titanium vanadium silicide (TiV$_{4}$Si$_{3}$) (I4/mcm, #140) was studied in PET-OMAD-S (machine-learned potential), where its volume equals 13 Å³ per atom.
Within PET-OMat-S (machine-learned potential), the Rh-Co compound RhCo$_{7}$ (C2/m, #12) (-1% axial strain in the [001] direction) is found to have a volume of 11 Å³ per atom.
barium zirconium titanium oxide (Ba$_{2}$ZrTiO$_{6}$) (P4/mmm, #123) (+1% axial strain in the [001] direction) was studied in rigid-ion Morse (force field), where its volume equals 14 Å³ per atom.
Within DFT-PBEsol, GeSiCSn (R3m, #160) (-1% axial strain in the [0001] direction) is found to have a volume of 18 Å³ per atom.